formula, system, theory, remark, C-H bond length in the transition state (breaking bond) [angstrom], "ν‡ (magnitude of the imaginary frequency, fixed slab) [cm^-1]", net charge on the adsorbate at the saddle point (Bader partitioning) [e], ZPE(TS) − ZPE(reactant state) [eV]
the reaction Ni(dmap)2* → Ni(CH3N(CH3)CH2C(CH3)O)(dmap)* + H* on Ni/Si-terminated NiSi(111) precovered with 2.6 N(CH3)2 per nm², "1.54 nm² cell, dmap: 1-dimethylamino-2-propoxide", rev-vdW-DF2, "the layer rearranges into a higher form than its reference, and a lower one may exist; a lower path, on which other bonds change too, may exist", 2.98, 243, -1.82, -0.20
elementary step Mo((CH₃)₃CN)2(N(CH₃)₂)2(ads) → Mo((CH₃)₃CN)2(CH₃NCH₂)(N(CH₃)₂)(ads) + H(ads) on CO-precovered Mo(110) (4.6 CO nm⁻²), 1.75 nm² surface supercell, rev-vdW-DF2, -, 1.62, 905, -1.44, -0.16
reaction Ru(dmbd)(CO)3* → Ru(CH3C(CH2)C(CH2)CH2)(CO)3* + H* on Ru(10-15), "dmbd: 2,3-dimethylbutadiene", rev-vdW-DF2, it probably has a faster way to split, 1.47, 895, -1.27, -0.14